Calculated properties

trigonal Al2NP (P3m1), (0001)-plane biaxial strain: +1.5%; PBE; cell volume per atom: 15.7 A^3/atom
monoclinic NiRu3Si4 (Pm), (100)-plane biaxial strain: -3.6%; LDA; density of electronic states g(E) within roughly 0.2 eV on either side of the Fermi level: 0.372 states/eV per atom
monoclinic S4TaW (Cm), uniaxial strain ε = +3.6% along [100]; PBE+D3(BJ); lattice parameter along the a axis: 12.48 Å; lattice constant b: 3.223 Å; lattice parameter c: 11.21 Å; ρ_calc: 7.377 g/cm3; mean nearest-neighbor separation: 2.430 Å; shortest W nearest-neighbour distance: 2.409 Å
TaMoN2 (Imm2), -2.4% uniaxial strain along [010]; PBEsol; density of electronic states g(E) within roughly 0.2 eV on either side of the Fermi level: 0.376 states/eV per atom; energy difference ΔE with respect to the unstrained lattice: 13.45 meV atom⁻¹; uniaxial stress (tension positive): -17.46 GPa